Calculated properties

1. SiO2 [P6222], -3.6% uniaxial strain along [1-100], other dimensions held: non-SCC DFTB (tight binding) energy relative to the unstrained cell 10.79 meV/atom, uniaxial stress, positive in tension -7.347 GPa
2. Sn₅C₃Ge₂ [P3m1, no. 156]: SCAN (remark: doubtful: it includes the strain energy of another functional's geometry) energy of formation 0.70 eV per atom
3. Al₅Cu₄Rh₃ [Cmm2, no. 35]: PET-OMat-S (machine-learned potential) (remark: without LO-TO splitting) top optical phonon 378 cm⁻¹
4. ordered Ta₁.₅Nb₀.₅O₅ [Pm, no. 6]: HSE06@PBE theoretical smallest direct gap 4.254 eV